| formula | space group | theory | remark | energy of mixing from ZnHfO3 and ZnHfS3 in the R3c structure [meV/atom] |
|---|---|---|---|---|
| ZnHfS2O | Cc, monoclinic | vdW-DF3-opt2 | doubtful: the cell and its end members may not have kept one structure | -2.442 |